Calculated properties

PBE gives VTaO₅ (Cm) (+4.5% [100] uniaxial strain) a hole mass (harmonic mean over directions) of 2.378 m_e.

PBE+D3 gives LaAlO₃ (LAO) (Imma) (at p = 2 GPa) a hole mass (harmonic mean over directions) of 1.581 m_e.

r²SCAN+D3(BJ) predicts that Bi2S2Te (I41md) has a hole mass (harmonic mean over directions) of 0.929 m_e.

rev-vdW-DF2 gives ScBN₂ (Pmm2) a hole mass (harmonic mean over directions) of 1.262 m_e.

PBEsol gives AlGa₃In₂As₆ (P1) ((001) biaxial strain, ε = -2.4%) (remark: doubtful: it relaxed to a cell whose proportions differ from the given one's by over 8%) a hole mass (harmonic mean over directions) of 0.070 m_e, an energy relative to the unstrained cell of 13.63 meV/atom and a mean in-plane stress, positive in tension of -3.784 GPa.

vdW-DF-cx predicts that vacancy-ordered double perovskite Cs2SnCl6 (Fm-3m) (-1.2% biaxial strain in the (001) plane) (remark: doubtful) has a hole mass (harmonic mean over directions) of 1.573 m_e.

r²SCAN predicts that ordered Ta₀.₇₅Nb₀.₂₅N (C2) has a hole mass (harmonic mean over directions) of 0.185 m_e.

PBE+rVV10L predicts that ZrZnCu₂S₄ (I-4) (remark: doubtful) has a hole mass (harmonic mean over directions) of 0.870 m_e.

LDA gives Ta₂O₅ (tantala) (Pbam) ((010) biaxial strain, ε = -1.2%) a hole mass (harmonic mean over directions) of 4.517 m_e, an energy relative to the unstrained cell of 1.339 meV/atom and a mean in-plane stress, positive in tension of -0.783 GPa.

PBE+D3(BJ) gives Mo4S3Se5 (Pm) (+1% uniaxial strain along [100], other dimensions held) a hole mass (harmonic mean over directions) of 0.844 m_e, an energy relative to the unstrained cell of 1.031 meV/atom and a uniaxial stress, positive in tension of 1.933 GPa.

SCAN predicts that ZrAl₂SrO₆ (R32) (remark: doubtful) has a hole mass (harmonic mean over directions) of 1.940 m_e.

PW91 predicts that ferroelectric lithium tantalate (R3c) (remark: doubtful) has a hole mass (harmonic mean over directions) of 1.977 m_e.